| Formula | Space group | System | experiment | Theory | Remark | Result |
|---|---|---|---|---|---|---|
| NaBTiO₄ | I-4, #82 | - | - | r²SCAN | - | energy of formation -2.8 eV/atom |
| Na₂BaSnCl₆ | R3, #146 | keeping the Na₂SrSnCl₆ lattice | - | HSE06 | without LO-TO splitting | top optical phonon 217 cm-1 |
| Be₃Cd₃S₅Se | P3m1, #156 | - | - | r²SCAN | - | density 4.152 g/cm³; mean distance to the nearest neighbour 2.287 Å; lattice constant a 3.790 Å; lattice constant c 19.41 Å; mean distance from the Be site to its 4 nearest neighbours 2.250 Å |
| SrMgPCl | P3m1, #156 | - | - | r²SCAN | doubtful | hole mass (harmonic mean over directions) 0.590 m_e |
| Pb₃ZnSeTe₃ | Cm, #8 | - | - | PBEsol | doubtful | hole mass (harmonic mean over directions) 0.265 m_e |
| Y₆WO₁₂ | R-3, #148 | [0001] axis strained by +2.4%, remaining dimensions unchanged | - | PET-MAD-S 1.6 (machine-learned potential) | without LO-TO splitting | top optical phonon 768 cm-1 |
| HfPbSe₃Te | P3m1, #156 | - | - | HSE06+D3(BJ) | - | energy of formation -0.6 eV/atom |
| MgZn₃Cl₈ | C2, #5 | - | - | PBEsol | - | mean electron mass 0.47 m_e |
| CaMgAgAuZn | C2221 | - | - | r2SCAN+SOC | - | volume 21 Å³/atom |
| CuAu-ordered copper aluminum selenide | - | +1.6% uniaxial deformation along [110] | unstrained CuAlSe2 (chalcopyrite, I-42d): band gap = 2.67 eV | GW (G₀W₀@HSE06) | - | calculated smallest direct gap 2.310 eV |
| TiPt4Al3 | I4/mmm | - | - | HSEsol | - | density of states within about 0.2 eV of the Fermi level 0.347 states/eV per atom |
| MgS | P4/nmm | - | - | M05-2X | - | calculated smallest direct gap 6.074 eV |